## cubic Cu3Sb4Sm3 (I-43d, cubic)
HSE06 results
remark: 4f levels left out
theoretical energy band gap: 0.51 eV

## monoclinic Pd3Sr6Zn (P2_1/m, monoclinic)
r2SCAN results
theoretical energy band gap: 0.00 eV

## orthorhombic Ga3Mn (Pnma, orthorhombic)
HSE06 results
theoretical energy band gap: 0.00 eV

## NaCl-type IRb
GW (G₀W₀@r²SCAN) results
theoretical energy band gap: 6.51 eV
observed: band gap = 6.1 eV (rocksalt)

## rhombohedral HfNPZn (R-3m, rhombohedral)
HSE06 results
theoretical energy band gap: 0.83 eV

## monoclinic K3NaO7V2 (C2/m, monoclinic)
HSE06 results
theoretical energy band gap: 5.05 eV

## MgGaAlGe (Pm)
HSE06 results
theoretical energy band gap: 0.00 eV

## Y6GeSi2Se3 (C2/m)
HSE06 results
theoretical energy band gap: 0.00 eV

## AgCd3PS6 (Cc)
HSE06 results
theoretical energy band gap: 2.59 eV

## monoclinic Ag2F8RuTl (P2/m, monoclinic)
HSE06 results
theoretical energy band gap: 0.26 eV

## Fr3RhF7 (P4/mbm)
r2SCAN results
theoretical energy band gap: 0.44 eV

## Rb4CdF6 (R-3c)
HSE06 results
theoretical energy band gap: 6.69 eV

## monoclinic FeO12P3Sr2 (C2/c, monoclinic)
HSE06 results
theoretical energy band gap: 1.98 eV

## rhombohedral Cl6MnSrTl2 (R-3, rhombohedral)
r²SCAN+U+rVV10 results
theoretical energy band gap: 4.26 eV

## rhombohedral BaPt3 (R-3m, rhombohedral)
r2SCAN results
theoretical energy band gap: 0.00 eV

## Ga2AlSb3 (I-4m2)
GW (G₀W₀@r²SCAN) results
theoretical energy band gap: 1.22 eV

## monoclinic BGaH6 (C2/c, monoclinic)
HSE06 results
theoretical energy band gap: 6.15 eV

## monoclinic Ca2MoO6Sr (P2_1/c, monoclinic)
HSE06 results
theoretical energy band gap: 3.69 eV

## monoclinic C10H8Dy2N4O14S (C2/c, monoclinic)
HSE06 results
remark: 4f levels left out
theoretical energy band gap: 4.52 eV

## cubic CaF6NiTl2 (Fm-3m, cubic)
r²SCAN+U results
theoretical energy band gap: 4.49 eV

## monoclinic ClH2NpO2 (P2_1/m, monoclinic)
r2SCAN results
theoretical energy band gap: 1.89 eV

## monoclinic F8H2IrNa2 (C2/m, monoclinic)
HSE06 results
theoretical energy band gap: 2.36 eV

## orthorhombic BaMnSe4Sn (Fdd2, orthorhombic)
HSE06 results
theoretical energy band gap: 2.61 eV

## V4O3F9 (P1)
HSE06 results
theoretical energy band gap: 2.59 eV